r2SCAN+rVV10, from the elastic constants run on Cu(C4H4N2)(NO3)2·2H2O [No. 15] finished: longitudinal elastic wave velocity of the polycrystalline aggregate = 4.68 km/s, polycrystalline shear wave velocity vs = 2.55 km/s, ΘD (elastic) = 391 K